{"compound": "(101) surface of α-cristobalite SiO₂ with 4.9 Q³ silanols/nm²", "system": "band of the C-C stretch of CH bonded to two C and Hf (mixed with the bend of CH bonded to two C and Hf; C-C stretch of CH3 bonded to C; the 3rd highest in wavenumber of 3 such; 2 modes per cell) at the reacting site after the step O-H* + Hf(MeCp)2Me(OMe) → O-Hf(MeCp)2(OMe)* + CH4, lateral cell size 1.6 nm²", "method": "GGA-PBEsol", "remark": "the product may have lower forms", "mean length of the stretching bonds [Å]": 1.421}
{"compound": "Si(001)-2×1 surface without adsorbates", "system": "band of the Si-H stretch of SiH2 bonded to Cl and Si (2 modes per cell) at the reacting site after the step SiH3Cl(g) → SiH2Cl* + H* (at the two atoms of one dimer (bare Si and bare Si)), lateral cell size 2.4 nm²", "method": "GGA-PBEsol", "remark": "the product may have lower forms", "mean length of the stretching bonds [Å]": 1.498}